zincblende InP, N–vacancy complex (N_P–V_P) | hybrid DFT (HSE06) | (3+/1+) CTL above the VBM 0.31 eV | (3+/1+) CTL below the CBM 1.04 eV | (1+/1-) CTL above the VBM 1.03 eV | (1+/1-) CTL below the CBM 0.32 eV
orthorhombic BrO4Y3 in Cmcm, C on the O site (C_O), site (0, 0.27, 0.09), multiplicity 8, Wyckoff letter f | hybrid DFT (HSE06) (remark: further charges may be stable) | (1+/0) CTL above the VBM 3.30 eV | (1+/0) CTL below the CBM 2.47 eV | (0/1-) CTL above the VBM 3.43 eV | (0/1-) CTL below the CBM 2.35 eV | (1-/2-) CTL above the VBM 4.15 eV | (1-/2-) CTL below the CBM 1.63 eV
ilmenite-type ZnGeO3 in R-3, Sb on Ge's site | hybrid DFT (HSE06) (remark: further charges may be stable) | (1+/0) CTL above the VBM 4.40 eV | (1+/0) CTL below the CBM 0.02 eV
monoclinic Al2As4Ca3 in C2/c, As self-interstitial (As_i) | hybrid DFT (HSE06) | (1+/0) CTL above the VBM 0.33 eV | (1+/0) CTL below the CBM 1.40 eV | (0/1-) CTL above the VBM 0.43 eV | (0/1-) CTL below the CBM 1.30 eV
monoclinic O8ScTe2V in P2_1/c, Mo on the vanadium site (Mo_V) | hybrid DFT (HSE06) | (1+/0) CTL above the VBM 3.25 eV | (1+/0) CTL below the CBM 0.75 eV | (0/1-) CTL above the VBM 3.77 eV | (0/1-) CTL below the CBM 0.22 eV
triclinic ordered Hf0.875Ti0.125O2 in P1, Nb on the Hf site (Nb_Hf), position 1a, x/a = 0.48, y/b = 0.48, z/c = 0.5 | hybrid DFT (HSE06) | (1+/0) CTL above the VBM 3.89 eV | (1+/0) CTL below the CBM 0.85 eV
hexagonal O9Sc2Se3 in P6_3/m, C on the O site (C_O), Wyckoff site 12i, x = 0.17, y = 0.75, z = 0.58 | hybrid DFT (HSE06) (remark: further charges may be stable) | (4+/2+) CTL above the VBM 1.49 eV | (4+/2+) CTL below the CBM 4.23 eV | (2+/1+) CTL above the VBM 2.19 eV | (2+/1+) CTL below the CBM 3.52 eV | (1+/0) CTL above the VBM 2.93 eV | (1+/0) CTL below the CBM 2.78 eV
hexagonal MoTe2 in P-6m2, N on the Te site (N_Te), Wyckoff position 2h (1/3, 2/3, 0.08) | hybrid DFT (HSE06) | (0/1-) CTL above the VBM 0.72 eV | (0/1-) CTL below the CBM 0.56 eV
monoclinic ordered AgInTe0.5Se1.5 in C2, F on the Te site (F_Te) | r2SCAN+rVV10 with HSE06 band edges | (1+/0) CTL above the VBM 0.92 eV | (1+/0) CTL below the CBM 0.01 eV
scheelite LuNbO4, Mn on the Nb site (Mn_Nb) | hybrid DFT (HSE06) | (2+/1+) CTL above the VBM 0.07 eV | (2+/1+) CTL below the CBM 5.28 eV | (1+/0) CTL above the VBM 0.74 eV | (1+/0) CTL below the CBM 4.62 eV | (0/1-) CTL above the VBM 2.26 eV | (0/1-) CTL below the CBM 3.09 eV
hexagonal CuGeLa3S7 in P6_3, H interstitial (H_i) | hybrid DFT (HSE06) | (1+/1-) CTL above the VBM 1.56 eV | (1+/1-) CTL below the CBM 1.14 eV
orthorhombic Hg2MgS3 in Imm2, N on the S site (N_S), 2b position, fractional coordinates 0, 0.5, 0.27 | r2SCAN+rVV10 with HSE06 band edges (remark: further charges may be stable) | (3+/2+) CTL above the VBM 0.33 eV | (3+/2+) CTL below the CBM 1.20 eV | (2+/1-) CTL above the VBM 0.45 eV | (2+/1-) CTL below the CBM 1.09 eV
K3Na2SnP3 in Cmce, Na on Sn's site | r2SCAN+rVV10 with HSE06 band edges (remark: further charges may be stable) | (2+/1+) CTL above the VBM 0.41 eV | (2+/1+) CTL below the CBM 1.41 eV | (1+/1-) CTL above the VBM 0.48 eV | (1+/1-) CTL below the CBM 1.34 eV | (2-/3-) CTL above the VBM 1.74 eV | (2-/3-) CTL below the CBM 0.08 eV
Ga4TiO8 in C2/m, Nb on Ti's site | DD-RSH-CAM (remark: further charges may be stable) | (1+/0) CTL above the VBM 4.34 eV | (1+/0) CTL below the CBM 1.52 eV | (0/1-) CTL above the VBM 5.49 eV | (0/1-) CTL below the CBM 0.36 eV
monoclinic ordered Hf0.5Zr0.5O2 in Pc, W–vacancy complex (W_Hf–V_Zr), modeled as an ordered alloy | hybrid DFT (HSE06) (remark: some electrons of W_Hf–v_Zr(-7) may be the host's own; W_Hf–v_Zr(-7) may not be converged; a level of W_Hf–v_Zr may be missing) | (4-/7-) CTL above the VBM 5.39 eV | (4-/7-) CTL below the CBM 0.19 eV
monoclinic Ge3O8Sr2 in C2/m, Li on the Sr site (Li_Sr) | hybrid DFT (HSE06) | (0/1-) CTL above the VBM 1.01 eV | (0/1-) CTL below the CBM 3.65 eV
monoclinic ordered Sc0.25Al0.75N in Cm, vacancy on the Al sublattice (V_Al), position 2a, x/a = 0.24, y/b = 0, z/c = 0.9 | hybrid DFT (HSE06) | (3+/2+) CTL above the VBM 1.17 eV | (3+/2+) CTL below the CBM 3.86 eV | (0/1-) CTL above the VBM 1.76 eV | (0/1-) CTL below the CBM 3.27 eV | (1-/2-) CTL above the VBM 2.10 eV | (1-/2-) CTL below the CBM 2.93 eV
orthorhombic BaTe4Y2 in Pnma, Ba self-interstitial (Ba_i) | r2SCAN+rVV10 with HSE06 band edges (remark: further charges may be stable) | (2+/1+) CTL above the VBM 1.30 eV | (2+/1+) CTL below the CBM 0.11 eV | (1+/0) CTL above the VBM 1.38 eV | (1+/0) CTL below the CBM 0.03 eV
orthorhombic AsCa3N in Pnma, C on the As site (C_As) | r2SCAN with HSE06 band edges | (1+/0) CTL above the VBM 0.11 eV | (1+/0) CTL below the CBM 1.59 eV | (0/1-) CTL above the VBM 0.57 eV | (0/1-) CTL below the CBM 1.13 eV
tetragonal Ag2GeHgS4 in I-42m, antisite Ag on the Hg sublattice (Ag_Hg) | r2SCAN with HSE06 band edges | (0/1-) CTL above the VBM 0.05 eV | (0/1-) CTL below the CBM 1.18 eV
Sr2BiScO6 in P21/c, N on O's site, site 4e at 0.33 0.21 0.04 | hybrid DFT (HSE06) | (3+/2+) CTL above the VBM 1.08 eV | (3+/2+) CTL below the CBM 2.62 eV | (0/1-) CTL above the VBM 2.25 eV | (0/1-) CTL below the CBM 1.45 eV
monoclinic BiGaTe in Cm, F on the Te site (F_Te), position 2a, x/a = 0.25, y/b = 0, z/c = 0.68 | r2SCAN+rVV10 with HSE06 band edges | (1+/1-) CTL above the VBM 0.69 eV | (1+/1-) CTL below the CBM 0.80 eV
wurtz-stannite CdCu2Se4Si, Dy on the Cd site (Dy_Cd) | hybrid DFT (HSE06) (remark: further charges may be stable; 4f levels left out) | (1+/0) CTL above the VBM 1.55 eV | (1+/0) CTL below the CBM 0.02 eV
β-N4Si3, Al–O complex (Al_Si–O_i) | PBE0 | (1+/0) CTL above the VBM 0.43 eV | (0/1-) CTL above the VBM 1.08 eV